First-principles data

r2SCAN gives barium zinc niobium oxide (Ba₃ZnNb₂O₉) in P3̄m1 a pressure dependence ∂νi/∂P of the highest-frequency vibration of 6.3 cm-1/GPa, a Grüneisen parameter γi of the highest-wavenumber mode of 1.19, a lowest mode Grüneisen constant from 50 cm-1 upwards of 0.42 and a bulk modulus of 148 GPa.